Relaxed structures from a DFT study of AsH3 adsorbed on bare TiN(111), ending in Ti

They can include metastable forms and reference structures, such as a clean host or a free molecule. Learned potentials proposed many of the starting structures, and made any amorphous part.

A slab (AsH3N36O12Ti48, net moment 1.2 μB), relaxed in RPBE with the first 48 atoms held:
100
Lattice="10.4686 0 0 -5.2343 9.066 0 0 0 25.2925" pbc="T T F"
O 1.745 0 5.059
O 6.979 0 5.059
O -0.872 1.512 5.059
O 4.361 1.512 5.059
O 1.745 3.022 5.059
O 6.979 3.022 5.059
O -0.872 4.533 5.059
O 4.361 4.533 5.059
O -3.489 6.044 5.059
O 1.745 6.044 5.059
O -0.872 7.555 5.059
O 4.361 7.555 5.059
Ti 3.489 0 6.02
Ti 8.724 0 6.02
Ti 0.872 1.512 6.02
Ti 6.107 1.512 6.02
Ti -1.745 3.022 6.02
Ti 3.489 3.022 6.02
Ti 0.872 4.533 6.02
Ti 6.107 4.533 6.02
Ti -1.745 6.044 6.02
Ti 3.489 6.044 6.02
Ti -4.361 7.555 6.02
Ti 0.872 7.555 6.02
N 0 0 7.254
N 5.234 0 7.254
N 2.617 1.512 7.254
N 7.852 1.512 7.254
N 0 3.022 7.254
N 5.234 3.022 7.254
N -2.617 4.533 7.254
N 2.617 4.533 7.254
N 0 6.044 7.254
N 5.234 6.044 7.254
N -2.617 7.555 7.254
N 2.617 7.555 7.254
Ti 1.745 0 8.487
Ti 6.979 0 8.487
Ti -0.872 1.512 8.487
Ti 4.361 1.512 8.487
Ti 1.745 3.022 8.487
Ti 6.979 3.022 8.487
Ti -0.872 4.533 8.487
Ti 4.361 4.533 8.487
Ti -3.489 6.044 8.487
Ti 1.745 6.044 8.487
Ti -0.872 7.555 8.487
Ti 4.361 7.555 8.487
N 3.488 0.006 9.74
N 8.726 0.005 9.741
N 0.868 1.512 9.741
N 6.11 1.515 9.742
N -1.742 3.024 9.742
N 3.491 3.024 9.739
N 0.875 4.536 9.738
N 6.113 4.53 9.739
N -1.742 6.047 9.739
N 3.49 6.046 9.739
N -4.362 7.557 9.738
N 0.876 7.564 9.737
Ti 5.227 0.012 10.991
Ti 2.612 1.513 10.992
Ti 7.852 1.51 11.016
Ti 0.005 3.034 10.993
Ti 5.232 3.017 10.994
Ti -2.603 4.541 10.993
Ti 2.615 4.54 10.996
Ti 5.236 6.039 10.977
Ti 0.002 6.051 10.977
Ti -2.623 7.554 10.986
Ti 2.622 7.551 10.989
Ti 5.238 9.053 10.995
N 1.743 0.021 12.233
N 6.988 0.015 12.237
N -0.872 1.519 12.236
N 4.342 1.527 12.229
N 1.743 3.017 12.24
N 6.985 3.012 12.236
N -0.852 4.545 12.221
N 4.367 4.529 12.235
N 6.977 6.037 12.226
N 1.745 6.054 12.231
N 4.366 7.541 12.22
N -0.863 7.569 12.229
Ti 3.469 0.002 13.337
Ti 3.478 3.017 13.337
Ti 6.11 4.546 13.342
Ti 0.86 4.577 13.333
Ti -1.711 6.075 13.345
Ti 3.54 6.058 13.337
Ti -4.337 7.532 13.345
Ti 0.889 7.555 13.343
Ti 8.727 0.018 13.385
Ti 0.858 1.523 13.355
Ti 6.115 1.51 13.387
Ti 8.711 3.026 13.385
H 5.249 6.042 14.366
H 0.011 6.062 14.368
H -2.606 7.561 14.352
As 7.868 1.515 15.295
